First-principles data

We ran r²SCAN molecular dynamics on the nitrogen recoil atom in Si3N4 (trisilicon tetranitride) (β-Si3N4 structure, on a threefold axis, 3-fold coordinated by Si, 182-atom supercell at 0 K, PKA direction [-0.96 1 -0.04 0.97], 15° from the nearest bond direction, impact parameter 0.5 Å with the Si atom 1.7 Å ahead) (remark: not checked against measurements) and found that its threshold displacement energy (for any lasting damage) is 41.0 eV and its threshold displacement energy (for a Frenkel pair, not necessarily of the struck atom) is 41.0 eV.

We ran r²SCAN molecular dynamics on the silicon recoil atom in SiO2 (silicon(IV) oxide) (low-quartz structure, struck atom bound to 4 O, 0 K box of 180 atoms, launched ca. 3° off the [0001] direction and 42° off a direct hit on a bonded atom, O lying 4.3 Å ahead at a lateral offset of 0.9 Å) (remark: this method missed its lab check in oxides; a lower window of damage may have been missed) and found that its threshold displacement energy (for any lasting damage) is 44.8 eV and its threshold displacement energy (for a Frenkel pair, not necessarily of the struck atom) is 44.8 eV.